Cs2PtCl2Br2 [Pmm2] | vdW-DF3-opt2 (remark: doubtful) | harmonic mean of the directional hole effective masses: 4.102 m_0
BaLi2SiTe3Se [Cm, No. 8] | LDA | harmonic mean of the directional hole effective masses: 0.508 m_0